Q: What does r²SCAN give for the [1-210](10-11) symmetric tilt GB (tilt axis, then GB plane) in hcp Ru (remark: this method missed its lab check)?
A: The grain boundary energy (γgb) is 0.591 J/m² and the interfacial excess volume per unit area is 0.06 Å.

Q: What does RPBE give for the Σ5 (001) twist grain boundary in fluorite NiSi2 (remark: not checked against measurements; a lower structure may exist)?
A: The GBE (grain boundary energy) is 0.860 J/m².

Task: estimate the PBEsol result for the (221) TB in monoclinic HfO2 (remark: not checked against measurements).
Answer: GBE (grain boundary energy) 1.644 J/m²

Q: What does PBEsol give for the Σ = 99 (771) symmetric [1-10] tilt boundary in fcc Rh (remark: the same calculation in r2SCAN missed its lab check; a lower structure may exist; may depend on the cell's size)?
A: The GBE (grain boundary energy) is 1.245 J/m².

Q: What does PBEsol give for the Σ5 (001) twist grain boundary in C11b MoSi2 (remark: not checked against measurements)?
A: The GBE (grain boundary energy) is 2.352 J/m².

Q: What does PBEsol give for the Σ17 [1-10] symmetric tilt grain boundary on the (223) plane of diamond-type Ge (remark: not checked against measurements; a lower structure may exist; may depend on the cell's size)?
A: The GBE (grain boundary energy) is 0.363 J/m².

Q: What does r²SCAN give for the (411) twin boundary in θ-CuAl2 (remark: not checked against measurements; may include another fault beside the boundary)?
A: The grain boundary energy (γgb) is 0.447 J/m² and the interfacial excess volume per unit area is 0.09 Å.

Q: What does PBEsol give for the Σ53 (950)[001] symmetric tilt grain boundary in fcc Cu (remark: the same calculation in r2SCAN missed its lab check)?
A: The GBE (grain boundary energy) is 1.045 J/m².

Task: estimate the PBEsol result for the Σ83 [1-10]/(119) STGB of an fcc gold bicrystal (remark: the same calculation in r2SCAN missed its lab check; a lower structure may exist; may depend on the cell's size).
Answer: GBE (grain boundary energy) 0.396 J/m²

Task: estimate the PBEsol result for the asymmetric 48.9° grain boundary (1 -4 0)/(-10 -2 7) (Σ51) in bcc Mo (remark: not checked against measurements).
Answer: grain boundary energy (γgb) 2.18 J/m²

Task: estimate the PBEsol result for a (31-44) twin boundary in TaN with the WC structure (remark: not checked against measurements; a lower structure may exist).
Answer: GBE (grain boundary energy) 3.316 J/m²

Q: What does r²SCAN give for the Σ29 (520)[001] symmetric tilt grain boundary in diamond-cubic Si (remark: not checked against measurements)?
A: The GBE (grain boundary energy) is 0.540 J/m² and the grain boundary excess volume per unit area is 0.09 Å.

Q: What does RPBE give for the asymmetric 40.5° grain boundary (5 -14 3)/(-5 -13 6) (Σ23) in CsCl-type ScAl (remark: not checked against measurements; may depend on the cell's size)?
A: The grain boundary energy (γgb) is 0.6 J/m².

Task: estimate the HSE06 result for the Σ11 (77-1)/(-5-57)[1-10] asymmetric tilt grain boundary in rock-salt MgO (remark: not checked against measurements).
Answer: GBE (grain boundary energy) 2.409 J/m²

Task: estimate the RPBE result for the asymmetric 40.5° grain boundary (5 -14 3)/(-5 -13 6) (Σ23) in fcc Ir (remark: not checked against measurements).
Answer: grain boundary energy (γgb) 1.82 J/m²

Task: estimate the r²SCAN result for the Σ11 (113)[1-10] symmetric tilt grain boundary in rock-salt ZrN (remark: not checked against measurements).
Answer: grain boundary energy (γgb) 2.078 J/m² and interfacial excess volume per unit area 0.86 Å

Q: What does RPBE give for the asymmetric 61.9° grain boundary (1 -5 5)/(-7 -1 1) (Σ17) in L12 Ni3Si (remark: not checked against measurements)?
A: The grain boundary energy (γgb) is 0.92 J/m².

Task: estimate the RPBE result for the Σ17 (223)[1-10] symmetric tilt grain boundary in fluorite CoSi2 (remark: not checked against measurements; may include another fault beside the boundary; a lower structure may exist; may depend on the cell's size; the boundary is a wide layer).
Answer: GBE (grain boundary energy) 1.059 J/m²

Q: What does RPBE give for a (41-52) twin boundary in MoP with the WC structure (remark: not checked against measurements)?
A: The GBE (grain boundary energy) is 1.708 J/m².

Task: estimate the r²SCAN result for the Σ5 (110)/(7-10)[001] asymmetric tilt grain boundary in bcc Ta (remark: this method missed its lab check; may depend on the cell's size).
Answer: grain boundary energy (γgb) 1.59 J/m² and interfacial excess volume per unit area 0.21 Å

Q: What does PBEsol give for the (130) twin boundary in C54 TiSi2 (with a the shortest axis and c the longest) (remark: not checked against measurements)?
A: The GBE (grain boundary energy) is 0.736 J/m².

Task: estimate the r²SCAN result for RhAl (CsCl structure) Σ3 (11-1)/(-1-15)[1-10] ATGB (remark: not checked against measurements).
Answer: grain boundary energy (γgb) 1.061 J/m² and interfacial excess volume per unit area 0.32 Å

Q: What does PBEsol give for the Σ43 (761)[-111] symmetric tilt grain boundary in bcc Nb (remark: the same calculation in r2SCAN missed its lab check)?
A: The GBE (grain boundary energy) is 0.808 J/m².

Task: estimate the r²SCAN result for the Σ3 (771)/(113) [1-10] asymmetric tilt grain boundary in silver, fcc phase (remark: this method missed its lab check).
Answer: grain boundary energy (γgb) 0.242 J/m² and interfacial excess volume per unit area 0.14 Å

Task: estimate the r²SCAN result for the hcp Ti (21-33) twin boundary (remark: this method missed its lab check; a lower structure may exist; may depend on the cell's size).
Answer: grain boundary energy (γgb) 0.747 J/m² and interfacial excess volume per unit area 0.04 Å

Q: What does RPBE give for the symmetrical tilt grain boundary (10-16)[1-210] in hcp rhenium (remark: the same calculation in r2SCAN missed its lab check; may depend on the cell's size)?
A: The GBE (grain boundary energy) is 1.533 J/m².

Task: estimate the RPBE result for the Σ9 (114)[1-10] symmetric tilt grain boundary in rock-salt TaC (remark: not checked against measurements).
Answer: GBE (grain boundary energy) 1.916 J/m²

Task: estimate the PBEsol result for the Σ13 (320)[001] symmetric tilt grain boundary in rock-salt TiC (remark: not checked against measurements).
Answer: GBE (grain boundary energy) 2.412 J/m²

Task: estimate the PBEsol result for the asymmetric 35.4° grain boundary (1 -4 1)/(-11 -4 5) (Σ27) in bcc W (remark: not checked against measurements).
Answer: grain boundary energy (γgb) 2.71 J/m²

Q: What does r²SCAN give for the Σ89 (850)[001] symmetric tilt grain boundary in fcc Al (remark: this method missed its lab check)?
A: The grain boundary energy (γgb) is 0.631 J/m² and the interfacial excess volume per unit area is 0.43 Å.

Q: What does r²SCAN give for the symmetrical tilt grain boundary (20-21)[1-210] in hcp hafnium (remark: this method missed its lab check)?
A: The GBE (grain boundary energy) is 0.634 J/m² and the grain boundary excess volume per unit area is 0.00 Å.

Q: What does r²SCAN give for the (11-23) twin boundary in corundum Al2O3 (remark: not checked against measurements)?
A: The GBE (grain boundary energy) is 1.555 J/m² and the grain boundary excess volume per unit area is 0.17 Å.